Task: estimate the collision theory for hard spheres 5 Å across result for the ligand swap between Cu(iPr-amd) and AlI<sub>3</sub> in the gas phase, giving CuI + Al(iPr-amd)I2 (iPr-amd: N,N'-diisopropylacetamidinate) (remark: not checked against measurements; no saddle was found, and the real rate may be far lower; one step's saddle wasn't found in DFT; the pair may be trapped as a complex).
Answer: log10 of an upper bound on the rate constant in cm³ molecule⁻¹ s⁻¹ (100 °C, high-pressure limit) -9.7, log10 of an upper bound on the rate constant in cm³ molecule⁻¹ s⁻¹ (200 °C, high-pressure limit) -9.7, log10 of an upper bound on the rate constant in cm³ molecule⁻¹ s⁻¹ (300 °C, high-pressure limit) -9.6 and log10 of an upper bound on the rate constant in cm³ molecule⁻¹ s⁻¹ (400 °C, high-pressure limit) -9.6

Task: estimate the collision-limit rate theory on r²SCAN-D4//ωB97X-D3(BJ) result for the gas-phase ligand exchange ScCp2Cl + SiH3N(CH3)2 → Sc(N(CH3)2)Cp2 + SiH3Cl (remark: not checked against measurements; no saddle was found, and the real rate may be far lower).
Answer: log10 of an upper bound on the rate constant in cm³ molecule⁻¹ s⁻¹ (100 °C, high-pressure limit) -23.5, log10 of an upper bound on the rate constant in cm³ molecule⁻¹ s⁻¹ (200 °C, high-pressure limit) -20.9, log10 of an upper bound on the rate constant in cm³ molecule⁻¹ s⁻¹ (300 °C, high-pressure limit) -19.2 and log10 of an upper bound on the rate constant in cm³ molecule⁻¹ s⁻¹ (400 °C, high-pressure limit) -18.0

Q: What does collision-limit rate theory on PW6B95-D3(BJ)//ωB97X-D3(BJ) give for the gas-phase protolysis Al(CH3O)2F + CH3OH → Al(CH3O)3 + HF (remark: the same calculation in ωB97M-V missed its lab check on rates; no saddle was found, and the real rate may be far lower)?
A: The log10 of an upper bound on the rate constant in cm³ molecule⁻¹ s⁻¹ (100 °C, high-pressure limit) is -17.5, the log10 of an upper bound on the rate constant in cm³ molecule⁻¹ s⁻¹ (200 °C, high-pressure limit) is -16.1, the log10 of an upper bound on the rate constant in cm³ molecule⁻¹ s⁻¹ (300 °C, high-pressure limit) is -15.2 and the log10 of an upper bound on the rate constant in cm³ molecule⁻¹ s⁻¹ (400 °C, high-pressure limit) is -14.5.

Q: What does collision theory for hard spheres 5 Å across give for the gas-phase ligand exchange Cu(iPr-amd) + SiH2I2 → CuI + SiH2IN(C(CH3)(NCH(CH3)2))(CH(CH3)2) (iPr-amd: N,N'-diisopropylacetamidinate) (remark: not checked against measurements; no saddle was found, and the real rate may be far lower; the pair may be trapped as a complex)?
A: The log10 of an upper bound on the rate constant in cm³ molecule⁻¹ s⁻¹ (100 °C, high-pressure limit) is -9.7, the log10 of an upper bound on the rate constant in cm³ molecule⁻¹ s⁻¹ (200 °C, high-pressure limit) is -9.6, the log10 of an upper bound on the rate constant in cm³ molecule⁻¹ s⁻¹ (300 °C, high-pressure limit) is -9.6 and the log10 of an upper bound on the rate constant in cm³ molecule⁻¹ s⁻¹ (400 °C, high-pressure limit) is -9.6.

Q: What does collision-limit rate theory on PW6B95-D3(BJ)//ωB97X-D3(BJ) give for the protolysis reaction YCl<sub>3</sub>(g) + HN(CH<sub>3</sub>)<sub>2</sub>(g) → Y(N(CH<sub>3</sub>)<sub>2</sub>)Cl<sub>2</sub>(g) + HCl(g) (remark: the same calculation in ωB97M-V missed its lab check on rates; no saddle was found, and the real rate may be far lower; the pair may be trapped as a complex)?
A: The log10 of an upper bound on the rate constant in cm³ molecule⁻¹ s⁻¹ (100 °C, high-pressure limit) is -25.1, the log10 of an upper bound on the rate constant in cm³ molecule⁻¹ s⁻¹ (200 °C, high-pressure limit) is -22.0, the log10 of an upper bound on the rate constant in cm³ molecule⁻¹ s⁻¹ (300 °C, high-pressure limit) is -19.9 and the log10 of an upper bound on the rate constant in cm³ molecule⁻¹ s⁻¹ (400 °C, high-pressure limit) is -18.4.

Task: estimate the collision-limit rate theory on ωB97M-V//ωB97X-D3(BJ) result for the gas-phase ligand-exchange reaction TaH<sub>3</sub>F<sub>2</sub> + BH<sub>3</sub> → TaH<sub>4</sub>F + BH<sub>2</sub>F (remark: not checked against measurements; no saddle was found, and the real rate may be far lower; the pair may be trapped as a complex).
Answer: log10 of an upper bound on the rate constant in cm³ molecule⁻¹ s⁻¹ (100 °C, high-pressure limit) -19.2, log10 of an upper bound on the rate constant in cm³ molecule⁻¹ s⁻¹ (200 °C, high-pressure limit) -16.8, log10 of an upper bound on the rate constant in cm³ molecule⁻¹ s⁻¹ (300 °C, high-pressure limit) -15.2 and log10 of an upper bound on the rate constant in cm³ molecule⁻¹ s⁻¹ (400 °C, high-pressure limit) -14.0

Q: What does collision theory for hard spheres 5 Å across give for the gas-phase protolysis Hf(N(CH3)2)3Cp + HCOOH → Hf(N(CH3)2)2(HCOO)Cp + HN(CH3)2 (remark: not checked against measurements; no saddle was found, and the real rate may be far lower)?
A: The log10 of an upper bound on the rate constant in cm³ molecule⁻¹ s⁻¹ (100 °C, high-pressure limit) is -9.5, the log10 of an upper bound on the rate constant in cm³ molecule⁻¹ s⁻¹ (200 °C, high-pressure limit) is -9.4, the log10 of an upper bound on the rate constant in cm³ molecule⁻¹ s⁻¹ (300 °C, high-pressure limit) is -9.4 and the log10 of an upper bound on the rate constant in cm³ molecule⁻¹ s⁻¹ (400 °C, high-pressure limit) is -9.3.

Task: estimate the collision-limit rate theory on PBE0-D3(BJ)//ωB97X-D3(BJ) result for the gas-phase reaction of Ir(hfac)(CO)<sub>2</sub> with CH<sub>3</sub>OH giving Ir(CH<sub>3</sub>O)(CO)<sub>2</sub> and hexafluoroacetylacetone (enol form) (Hhfac: hexafluoroacetylacetone (enol), hfac: hexafluoroacetylacetonate) (remark: the same calculation in ωB97M-V missed its lab check on rates; no saddle was found, and the real rate may be far lower).
Answer: log10 of an upper bound on the rate constant in cm³ molecule⁻¹ s⁻¹ (100 °C, high-pressure limit) -27.2, log10 of an upper bound on the rate constant in cm³ molecule⁻¹ s⁻¹ (200 °C, high-pressure limit) -23.0, log10 of an upper bound on the rate constant in cm³ molecule⁻¹ s⁻¹ (300 °C, high-pressure limit) -20.2 and log10 of an upper bound on the rate constant in cm³ molecule⁻¹ s⁻¹ (400 °C, high-pressure limit) -18.3

Q: What does collision-limit rate theory on PW6B95-D3(BJ)//ωB97X-D3(BJ) give for the protolytic elimination of HI from HfI<sub>4</sub> + HCOOH to form Hf(HCOO)I<sub>3</sub> in the gas phase (remark: the same calculation in ωB97M-V missed its lab check on rates; no saddle was found, and the real rate may be far lower; a second search found a slower path, over a saddle)?
A: The log10 of an upper bound on the rate constant in cm³ molecule⁻¹ s⁻¹ (100 °C, high-pressure limit) is -9.6, the log10 of an upper bound on the rate constant in cm³ molecule⁻¹ s⁻¹ (200 °C, high-pressure limit) is -9.5, the log10 of an upper bound on the rate constant in cm³ molecule⁻¹ s⁻¹ (300 °C, high-pressure limit) is -9.5 and the log10 of an upper bound on the rate constant in cm³ molecule⁻¹ s⁻¹ (400 °C, high-pressure limit) is -9.5.

Task: estimate the collision-limit rate theory on CCSD(T)//ωB97X-D3(BJ) result for the gas-phase ligand-exchange reaction ScH<sub>2</sub>Cl + AlH<sub>3</sub> → ScH<sub>3</sub> + AlH<sub>2</sub>Cl (remark: not checked against measurements; no saddle was found, and the real rate may be far lower; the pair may be trapped as a complex).
Answer: log10 of an upper bound on the rate constant in cm³ molecule⁻¹ s⁻¹ (100 °C, high-pressure limit) -19.5, log10 of an upper bound on the rate constant in cm³ molecule⁻¹ s⁻¹ (200 °C, high-pressure limit) -17.3, log10 of an upper bound on the rate constant in cm³ molecule⁻¹ s⁻¹ (300 °C, high-pressure limit) -15.9 and log10 of an upper bound on the rate constant in cm³ molecule⁻¹ s⁻¹ (400 °C, high-pressure limit) -14.9

Q: What does collision-limit rate theory on PBE0-D3(BJ)//ωB97X-D3(BJ) give for the protolytic elimination of HCl from Sc(CH<sub>3</sub>O)Cl<sub>2</sub> + CH<sub>3</sub>OH to form Sc(CH<sub>3</sub>O)<sub>2</sub>Cl in the gas phase (remark: the same calculation in ωB97M-V missed its lab check on rates; no saddle was found, and the real rate may be far lower; the pair may be trapped as a complex)?
A: The log10 of an upper bound on the rate constant in cm³ molecule⁻¹ s⁻¹ (100 °C, high-pressure limit) is -14.4, the log10 of an upper bound on the rate constant in cm³ molecule⁻¹ s⁻¹ (200 °C, high-pressure limit) is -13.5, the log10 of an upper bound on the rate constant in cm³ molecule⁻¹ s⁻¹ (300 °C, high-pressure limit) is -12.9 and the log10 of an upper bound on the rate constant in cm³ molecule⁻¹ s⁻¹ (400 °C, high-pressure limit) is -12.4.

Task: estimate the collision-limit rate theory on CCSD(T)//ωB97X-D3(BJ) result for the reaction SnCl<sub>2</sub> + HN(CH<sub>3</sub>)<sub>2</sub> → Sn(N(CH<sub>3</sub>)<sub>2</sub>)Cl + HCl in the gas phase (remark: the same calculation in ωB97M-V missed its lab check on rates; no saddle was found, and the real rate may be far lower).
Answer: log10 of an upper bound on the rate constant in cm³ molecule⁻¹ s⁻¹ (100 °C, high-pressure limit) -19.1, log10 of an upper bound on the rate constant in cm³ molecule⁻¹ s⁻¹ (200 °C, high-pressure limit) -17.2, log10 of an upper bound on the rate constant in cm³ molecule⁻¹ s⁻¹ (300 °C, high-pressure limit) -16.0 and log10 of an upper bound on the rate constant in cm³ molecule⁻¹ s⁻¹ (400 °C, high-pressure limit) -15.2

Q: What does collision theory for hard spheres 5 Å across give for the gas-phase reaction Ru(cymene) + Si(OH)3(Si(OH)3) → Ru(Si(OH)3)2(cymene) (second reactant: a molecular model of an oxygen vacancy, which is an Si-Si bond; surface modeled: silica; cymene: p-cymene) (remark: not checked against measurements; no saddle was found, and the real rate may be far lower; needs a change of spin, so may be far slower)?
A: The log10 of an upper bound on the rate constant in cm³ molecule⁻¹ s⁻¹ (100 °C, triplet path, high-pressure limit) is -9.6, the log10 of an upper bound on the rate constant in cm³ molecule⁻¹ s⁻¹ (200 °C, triplet path, high-pressure limit) is -9.6, the log10 of an upper bound on the rate constant in cm³ molecule⁻¹ s⁻¹ (300 °C, triplet path, high-pressure limit) is -9.6 and the log10 of an upper bound on the rate constant in cm³ molecule⁻¹ s⁻¹ (400 °C, triplet path, high-pressure limit) is -9.5.

Task: estimate the collision-limit rate theory on PBE0-D3(BJ)//ωB97X-D3(BJ) result for RhCl₂F + HF → RhClF₂ + HCl (gas-phase protonolysis) (remark: the same calculation in ωB97M-V missed its lab check on rates; no saddle was found, and the real rate may be far lower).
Answer: log10 of an upper bound on the rate constant in cm³ molecule⁻¹ s⁻¹ (100 °C, high-pressure limit) -17.5, log10 of an upper bound on the rate constant in cm³ molecule⁻¹ s⁻¹ (200 °C, high-pressure limit) -15.8, log10 of an upper bound on the rate constant in cm³ molecule⁻¹ s⁻¹ (300 °C, high-pressure limit) -14.7 and log10 of an upper bound on the rate constant in cm³ molecule⁻¹ s⁻¹ (400 °C, high-pressure limit) -13.9

Q: What does collision-limit rate theory on CCSD(T)//ωB97X-D3(BJ) give for the protolytic elimination of HF from Ga(OH)F<sub>2</sub> + H<sub>2</sub>O to form Ga(OH)<sub>2</sub>F in the gas phase (remark: the same calculation in ωB97M-V missed its lab check on rates; no saddle was found, and the real rate may be far lower)?
A: The log10 of an upper bound on the rate constant in cm³ molecule⁻¹ s⁻¹ (100 °C, high-pressure limit) is -12.3, the log10 of an upper bound on the rate constant in cm³ molecule⁻¹ s⁻¹ (200 °C, high-pressure limit) is -11.8, the log10 of an upper bound on the rate constant in cm³ molecule⁻¹ s⁻¹ (300 °C, high-pressure limit) is -11.4 and the log10 of an upper bound on the rate constant in cm³ molecule⁻¹ s⁻¹ (400 °C, high-pressure limit) is -11.1.

Q: What does collision-limit rate theory on ωB97M-V//ωB97X-D3(BJ) give for the protolytic elimination of HF from GaF<sub>3</sub> + CH<sub>3</sub>CH<sub>2</sub>OH to form Ga(CH<sub>3</sub>CH<sub>2</sub>O)F<sub>2</sub> in the gas phase (remark: this method missed its lab check on rates; no saddle was found, and the real rate may be far lower; the pair may be trapped as a complex)?
A: The log10 of an upper bound on the rate constant in cm³ molecule⁻¹ s⁻¹ (100 °C, high-pressure limit) is -12.0, the log10 of an upper bound on the rate constant in cm³ molecule⁻¹ s⁻¹ (200 °C, high-pressure limit) is -11.6, the log10 of an upper bound on the rate constant in cm³ molecule⁻¹ s⁻¹ (300 °C, high-pressure limit) is -11.3 and the log10 of an upper bound on the rate constant in cm³ molecule⁻¹ s⁻¹ (400 °C, high-pressure limit) is -11.1.